Calculated properties

bare MgO(100), surface Mg atom (bonded to 5 O, and to Cl of the adsorbate; 0.1 Å above the adsorbate-free surface's top heavy atom; one of 3 alike) beside intact adsorbed SiHCl3, coverage 0.71 per nm² | PBEsol ΔSCF on r2SCAN+rVV10 geometries (remark: its lab check passed, but had no case like this; a bond of the surface opens) | Mg 2p3/2 relative binding energy (substrate line set to zero): 0.73 eV